With PBEsol, we obtain for VNbO₄ (I4̄m2) (without spin polarization) (remark: doubtful) a relative energy vs. FM start of 233.2 meV per V atom. Calculations on HfVN₂ (P4/mmm) (without spin polarization) with LDA (remark: doubtful: it includes the strain energy of another functional's geometry) yield a relative energy vs. FM start of -7.36 meV per V atom. Calculations on tetragonal PbVO₃ (ferromagnetic (110) sheets with alternating magnetization) with PBE (remark: doubtful: it includes the strain energy of another functional's geometry) yield a relative energy vs. FM start of -23.52 meV per V atom. Calculations on rutile VO₂ (ferromagnetic (110) sheets with alternating magnetization) with LDA+U (remark: doubtful: it includes the strain energy of another functional's geometry) yield a relative energy vs. FM start of -265.6 meV per V atom. With r²SCAN, we obtain for VSnTe₄ (P3m1) (without spin polarization) (remark: doubtful: it includes the strain energy of another functional's geometry) a relative energy vs. FM start of 624.6 meV per V atom. Calculations on HfVO₄ (P2₁) (without spin polarization) with LDA+U (remark: doubtful: it includes the strain energy of another functional's geometry) yield a relative energy vs. FM start of 833.9 meV per V atom. With PBE, we obtain for CaVS3 (P4mm) (no spin) (remark: doubtful) a relative energy vs. FM start of 115.0 meV per V atom.